Computed values

Al₂Zr₃ in #136, Zr-site Hf (HfZr) (site 2 of 3), 1/24 substitution by GGA-PBEsol -> density of states within about 0.4 eV of the Fermi energy 1.026 states/eV per atom
Ta₂Zr₃HfN₆ in #8, N-site O (ON) (next to 2 Hf, 2 Ta and 2 Zr), 1/18 substitution by r²SCAN -> density of states within about 0.4 eV of the Fermi energy 0.339 states/eV per atom
SrPSe3 in P21/c, S substituting for Se (site 2 of 3), 1 in 24 by r²SCAN+D3(BJ)-ATM -> theoretical largest eigenvalue gap in the neighborhood of the Fermi level 2.601 eV, theoretical E_gap (HOMO-LUMO) 2.601 eV
Sn₂Mg₂P₃As in #5 by r²SCAN -> a-axis length 13.02 Å, b lattice parameter 5.933 Å, length of lattice vector c 5.968 Å